Calculated properties

Formula	Theory	Remark	ε_s
(Al2O3)0.361(HfO2)0.639 glass	r2SCAN	a learned potential made the glass	12.7